{"formula": "GaN4Zr6", "sg": "P6_3/mmc, hexagonal", "xc": "r²SCAN", "volume [Å³ per atom]": 14.6}
{"formula": "NiS4Zr2", "sg": "C2/m, monoclinic", "xc": "r²SCAN", "density [g/cm³]": 4.75, "energy above competing phases [meV/atom]": 86, "cohesive energy [eV/atom]": 5.46, "states at Fermi level [per eV per atom]": 0.27}
{"formula": "Ge2Sc7Te2", "sg": "Imm2, orthorhombic", "case": "(011) face", "xc": "r²SCAN", "surface energy [J/m²]": 0.88}
{"formula": "O8SiSn6", "sg": "F-43m, cubic", "case": "(110) face", "xc": "band alignment in G0W0 (on r²SCAN's bands)", "remark": "the crystal distorts in a learned potential", "ionisation energy by G0W0 [eV]": 5.65, "electron affinity by G0W0 [eV]": 2.93, "barrier for holes from rutile TiO2 by G0W0 [eV]": -2.53, "limiting barrier from rutile TiO2 by G0W0 [eV]": -2.53, "barrier for electrons from rutile TiO2 by G0W0 at the most stable face [eV]": 1.85}